DFT results

* beta-RuP4, neutral ruthenium vacancy (V_Ru) (site 1 of 2), 30-atom supercell: DFT-PBE average displacement of first-nearest-neighbor atoms away from the defect site 0.012 Å, displacement d_max of the most displaced host atom 0.139 Å
* NbMoPt4Si6 (space group Pm), Pd substituting for Pt (site 3 of 4), 1 in 8: PET-OMat-S (machine-learned potential) ΔE_sub 0.34 eV
* rocksalt MgS(001) surface, film 12.9 angstroms in thickness: DFT (r2SCAN) ionization potential (IP) 5.74 eV
* SnSiO4, (010) film, about 10 Å thick ({110} on the underlying tetragonal axes), with S for the outermost O: DFT-PBE work function Φ 5.50 eV